Sc2ZrGaC (P4/mmm); BEEF-vdW; energy of formation -0.66 eV/atom
Pt3Rh2La (Cmmm); vdW-DF2; energy of formation -0.70 eV/atom
NbHf2CN2 (I4/mmm); HSE06 (remark: doubtful: it includes the strain energy of another functional's geometry); energy of formation -1.43 eV/atom
PtPdH6 (R-3); SG4; energy of formation 0.10 eV/atom
AlScMg2 (P4/mmm); HSE06; energy of formation -0.22 eV/atom
Mo2TiSi2C5 (P3m1); RPA@r2SCAN; energy of formation 0.13 eV/atom
Al3P2As (P3m1); WC; energy of formation -0.55 eV/atom
MoTiSi (Fmmm); LDA (remark: doubtful: it includes the strain energy of another functional's geometry); energy of formation -0.59 eV/atom
PtSn3S4Se2Te2 (P1); HSE06+D3(BJ); energy of formation -0.45 eV/atom
Au3HfS4 (P-43m); SCAN (remark: doubtful: it includes the strain energy of another functional's geometry); energy of formation -0.49 eV/atom
Hg7S2Se2Te3 (R3m); SG4; energy of formation -0.11 eV/atom
Ta2AlLaO8 (Imm2); LDA (remark: doubtful: it includes the strain energy of another functional's geometry); energy of formation -3.25 eV/atom
AuRbTeSe2 (C2/c); r2SCAN+D3(BJ)-ATM; energy of formation -0.54 eV/atom
NbHf2TiC4 (Pmm2); LDA; energy of formation -0.91 eV/atom
C7Si (R3m); LDA; energy of formation 0.34 eV/atom
As2O2Se (I4/mmm); SCAN; energy of formation -0.52 eV/atom